Computed values

Q: What does r2SCAN+rVV10 give for a bilayer with BiTeCl on top of InSe?
A: The interfacial dipole step ΔV is -0.001 eV.

Q: What does r2SCAN+rVV10 give for I4_1md TaP(001) on a Pnma Sb2Se3(100) substrate?
A: The interface dipole barrier is -0.49 eV.

Q: What does r2SCAN+rVV10 give for C2/c SrAl4O7(100) on I41/amd NbBO4(110)?
A: The interface dipole barrier is -2.34 eV.

Q: What does r2SCAN+rVV10 give for a bilayer with HgI2 on top of Sb2Te2Se?
A: The interfacial dipole step ΔV is 0.064 eV.